Simulation summary

Compound; Symmetry; Method; Result
KPb₂MnBr₈; P2/m; r2SCAN+U+rVV10; enthalpy of formation -1.09 eV/atom
Y₂AuGa; P2₁/m; DFT-r2SCAN; V/N 23.9 A^3/atom
Ta₂Co₂Au; P4/mbm; DFT-r2SCAN; "ε2^inter(0.5 eV) 52; ε2^inter(0.75 eV) 34; ε2^inter(1 eV) 29; ε2^inter(1.25 eV) 27; ε2^inter(1.5 eV) 21; ε2^inter(2 eV) 23"
Sr2LaY; P4mm; DFT-r2SCAN; "magnetisation μ0M 0.039 T; DOS spin polarization at EF -42 %"
KCaCrCl₆; P3̄1c; r2SCAN with spin–orbit coupling; "magnetocrystalline anisotropy energy per unit volume -0.0031 MJ/m³; MAE -0.0048 meV per magnetic atom; spin magnetisation 0.14 T"
KYCl₄; P2/c; DFT-HSE06; computed E_gap 6.18 eV
Ba₂BiSbS₅; Cmc2₁; r2SCAN+rVV10; "computed smallest direct band-gap energy Eg,dir 0.99 eV; computed band gap including spin-orbit coupling 0.00 eV"
VNi₅Al₄; P4/mmm; DFT-r2SCAN; "occupation n_3d per V atom 3.9; barycentre of the filled part of the V 3d band referenced to the Fermi energy -2.12 eV; occupation n_3d per Ni atom 8.9; barycentre of the filled part of the Ni 3d band referenced to the Fermi energy -2.50 eV; occupation n_3p per Al atom 2.4; barycentre of the filled part of the Al 3p band referenced to the Fermi energy -4.56 eV"
Rb₂HCl; R3̄m; r2SCAN+rVV10 shifted to the HSE06 gap; "direct absorption onset at α = 1 μm⁻¹ 4.94 eV; computed absorption edge offset above Eg 0.42 eV; direct absorption onset at α = 10 μm⁻¹ 5.11 eV; absorption coefficient at 589 nm from direct transitions 0.00 per μm; limiting efficiency of a 0.5-micrometre-thick solar cell based on the direct absorption spectrum 0.0 %"
Ca₂MnPt₄Si₃; P4̄m2; DFT-r2SCAN; bulk elastic modulus 130 GPa
C₂₄H₁₈N₆O₂; P1̄; r2SCAN+rVV10; "oxygen electric field gradient (Vzz) -15.2 ×10²¹ V/m²; oxygen electric field gradient (EFG) asymmetry parameter 0.25; magnitude of the O quadrupole coupling constant 9.38 MHz; frequency of the uppermost O NQR line 2.78 MHz"
Cu₃OF₅; P1̄; DFT-r2SCAN; V/N 10.8 A^3/atom